Simulation summary

TiNiCo2Al10 (space group I4/mmm, tetragonal) was studied in DFT-r2SCAN, where its density of states within about 0.4 eV of the Fermi level equals 0.384 states/eV per atom.
Ti3Ta3Ge4 (space group C2, monoclinic) was studied in BLYP, where its density of states within about 0.4 eV of the Fermi level equals 0.418 states/eV per atom.
Within v2-sregTM, a neutral Ni antisite on the Rh site (Ni_Rh) in Nb6RhNi (space group Pm-3, cubic) (32-atom cell) is found to have a density of states within about 0.4 eV of the Fermi level of 1.030 states/eV per atom.
Within DFT-HSE06, Ta4RhGa (space group I422, tetragonal) is found to have a density of states within about 0.4 eV of the Fermi level of 0.704 states/eV per atom.